First-principles data

| Formula | Space group | System | Functional | Remark | Result |
|---|---|---|---|---|---|
| Bi2Sb2Te3Se3 | - | free-standing 2D crystal | r²SCAN | - | nearest-neighbor distance averaged over all atoms 2.900 angstrom; thickness between the outermost atoms 7.646 angstrom; lattice parameter a 4.220 angstrom; b 7.279 angstrom; average nearest-neighbor distance around Te (CN = 3) 3.060 angstrom; average nearest-neighbor distance around Se (CN = 3) 2.912 angstrom |
| Ti2MoCo6Ni3 | R3m | neutral Ni-on-Co antisite (next to 6 Co, 1 Mo, 2 Ni and 3 Ti), 36-atom cell | r²SCAN | doubtful: the cells may be in different spin or electronic states, so their differences needn't come from the stated change | DOS within ~0.4 eV of EF 0.569 states/eV per atom; total spin magnetic moment of the cell 10.31 μB |